Computed values

Compound & Method & Remark & Energy barrier for migration along [001] of the pair formed by Sn on a Rh site and a Rh vacancy [eV] & Energy barrier for migration along [12̄0] of the pair formed by Sn on a Rh site and a Rh vacancy [eV] & Sn interstitial/interstitialcy migration energy, [001] direction [eV] & Sn interstitial/interstitialcy migration energy, [12̄0] direction [eV] \\
\hline
Sn diffusion along the Σ5 (210)[001] symmetric tilt grain boundary in fcc Rh & RPBE & the same calculation in r2SCAN missed its lab check & 1.48 & 1.94 & 1.23 & 1.69 \\